DFT results

| Crystal | Symmetry | System | Theory | Remark | E_f [eV per atom] | observed |
|---|---|---|---|---|---|---|
| monoclinic MgSb2 | P2_1/m | - | PBEsol | - | -0.10 | - |
| NiCdZnSn | P3m1 | - | PBEsol | - | -0.04 | - |
| monoclinic ZrBr4 | P2/c | - | LDA | doubtful: it includes the strain energy of another functional's geometry | -1.72 | ZrBr4 (cubic, Pa-3): formation enthalpy = -760.7 kJ/mol (298 K) |
| Al4As3Sb | Pmm2 | - | PET-MAD-S 1.6 (machine-learned potential) | - | -0.50 | - |
| rhombohedral PtTe | R-3m | - | PBE | - | -0.35 | - |
| monoclinic BiSbTe3 | P2/m | two-dimensional structure, 1-layer-thick film | r2SCAN+D3(BJ) | - | -0.13 | - |
| orthorhombic ordered Ge0.5Si0.5O2 | Cmmm | - | r²SCAN | - | -2.33 | - |
| cubic ZnCoRuGe | F-43m | - | MACE-MPA-0 (machine-learned potential) | - | -0.15 | - |